Computed values

Calculations on Hf$_2$Ga$_5$ in P4/mbm with DFT-r2SCAN yield a C$_{abs}$/V of a small sphere in water (400–700 nm) of 12 μm²/μm³ and a C$_{abs}$/V of a small sphere in water (700–1350 nm) of 4.0 μm²/μm³.
Calculations on BaCa$_2$PbCl$_8$ in P2/m with r²SCAN+rVV10 shifted to the HSE06 gap yield an energy at which direct absorption first reaches 1 per micrometre of 5.39 eV, a calculated absorption onset energy minus bandgap of 0.07 eV, an energy at which direct absorption first reaches 10 per micrometre of 5.51 eV, an α at 589 nm (direct transitions only) of 0.00 per μm and a photovoltaic efficiency limit of a 0.5 μm film from direct optical transitions of 0.0 %.
With DFT-r2SCAN, we obtain for Cs$_4$Np$_3$Si$_4$O$_{17}$ in C2/m an effective mass of holes at 9° to the c-axis of 13 mₑ and an effective mass of holes at 9° to the bc-plane normal of 45 mₑ.
Calculations on MgCo$_4$P$_{12}$O$_{36}$ in P1 with r²SCAN+U yield a d$_{NN}$(P–O) of 1.46 Å, a d$_{NN}$(Co–O) of 1.93 Å and a d$_{NN}$(Mg–O) of 1.94 Å.
With DFT-r2SCAN, we obtain for Ti$_3$Ru$_2$ in P4/mmm a plasma energy of 3.46 eV, a square root of the mean-square Fermi velocity of 3.25 ×10⁵ m/s, a product of resistivity and mean free path of 16.4 ×10⁻¹⁶ Ω m², a minimum plasma energy ħω_p of 2.63 eV, a plasma frequency along the direction where it is highest of 3.80 eV and a best-axis ρλ of 13.6 ×10⁻¹⁶ Ω m².
Calculations on Sr$_2$Ag$_2$F$_7$ in C2/m with DFT-r2SCAN yield a hole mass 8° off the a-axis of 4.3 mₑ.
With DFT-r2SCAN, we obtain for PrPd₂Ge in Pnma, no. 62 a bulk modulus of 115 GPa.
Calculations on Hf$_2$NbAg in P4/mmm with DFT-r2SCAN yield an average atomic basin volume of hafnium from Bader analysis of 17.3 Å³, an average atomic basin volume of niobium from Bader analysis of 21.1 Å³ and an average atomic basin volume of silver from Bader analysis of 23.3 Å³.
With r²SCAN+rVV10, we obtain for RbY$_2$AgTe$_4$ in Cmcm a V$_{zz}$(Y) of 0.89 ×10²¹ V/m² and a (V$_{xx}$ − V$_{yy}$)/V$_{zz}$ at the Y site of 0.08.
Calculations on Li$_3$Mn$_2$HfSe$_6$ in C2/m with DFT-r2SCAN yield a maximum ρλ over the transport axes of 67.6 ×10⁻¹⁶ Ω m² and a current spin polarisation P of 100 %.
Calculations on Pd$_5$AgBi in P4/mmm with DFT-r2SCAN yield a ħω_p (intraband, unscreened) of 5.35 eV, a lowest unscreened intraband plasma energy over electric-field directions of 5.02 eV, a localized surface plasmon resonance quality factor −ε$_1$/ε$_2$ at 633 nm of 0.44, a solar absorptivity of the opaque material of 34 %, a daylight transmittance of a 10 nm film of 25 % and a spectral extent of optical hyperbolicity of 0.00 eV.
With DFT-r2SCAN, we obtain for SrCa2ZnF8 in P2/m (remark: elastically unstable) an elastic modulus c$_{46}$ of 10.9 GPa.